First-principles data

interstitial zinc near the interface between amorphous SiO2 and amorphous InGaZnO4 in model 2, 3.9 Å into the amorphous SiO2 from interface 2, bonded to 3 O at charge +2, unbonded at charge 0 by HSE (remark: one site in one model; one charge is only metastable; not converged with the cell's size; its depth differs with its charge; this method missed its lab check; includes rebonding) -> vertical transition level relative to the a-InGaZnO4 valence band maximum, q = +1 → +2 0.74 eV, ionic relaxation energy in charge state +2 after a vertical transition from charge state +1 3.37 eV, mass-weighted structural difference between the equilibrium geometries in charge states +2 and +1 17.7 amu^½ Å
N_O defect near the interface between amorphous Al2O3 and the amorphous InGaZnO4 beneath it, distance to interface 2 = 1.8 Å, in a-InGaZnO4, nearest neighbors 2 × In, 2 × Zn by HSE (remark: one site in one model; one charge is only metastable; the glass itself may hold the carrier; includes a wider rearrangement of the stack; not converged with the cell's size; an unsure charge correction; this method missed its lab check; includes rebonding) -> vertical transition level relative to the a-InGaZnO4 valence band maximum, q = +3 → +4 0.91 eV, ionic relaxation energy in charge state +4 after a vertical transition from charge state +3 1.79 eV, mass-weighted structural difference between the equilibrium geometries in charge states +4 and +3 7.6 amu^½ Å